Calculated properties

rock salt yttrium monosulfide in Fm3̄m, #225, uniaxial [110] strain of -1%; r²SCAN; resistivity at 300 K: 25.2 μΩ cm
antiperovskite Sr₃PbO in Pm3̄m, #221; PBEsol; shear modulus (Hill average): 37.27 GPa; Young's modulus (Hill average): 88.27 GPa; elastic constant C11: 90.90 GPa; elastic constant C12: 24.40 GPa; elastic constant C44: 40.22 GPa; Poisson's ratio (Hill average): 0.184
AuCu3-type ScIn₃ in Pm3̄m, #221; WC (remark: doubtful: it includes the strain energy of another functional's geometry); formation energy: -0.36 eV per atom
tetragonal TiNb₃ in P4/mmm, #123, using the TiW₃ cell parameters; PBEsol; resistivity times mean free path, ρλ (in the basal plane): 3.757 10⁻¹⁶ Ω m²; resistivity times mean free path, ρλ (along c): 4.625 10⁻¹⁶ Ω m²